[GGA-PBEsol] Y2Sc2Ag7Hg [P1] (remark: doubtful: the cell and its end members may not have kept one structure): mixing enthalpy with respect to C2/m YScAg4 and C2/m YScHg4 = -15.00 meV atom⁻¹